[r2SCAN+rVV10] TiN(111) with a full NH adlayer extending the nitrogen sublattice, surface N atom (bonded to 3 Ti, and to Ti of the adsorbate; level with the adsorbate-free surface's top heavy atom) beside the adsorbed product of the step N-Ti(NEtMe)3* + NH3 → N-Ti(NH2)(NEtMe)2* + HNEtMe (earlier: Ti(NEtMe)4 binds at N-H and loses NEtMe as HNEtMe), coverage 1.08 per nm² (remark: an idealized termination; the product may have lower forms): shortest bond length N-Ti = 1.98 Å, longest bond length N-Ti = 2.01 Å, bond length N-Ti (to the adsorbate) = 2.08 Å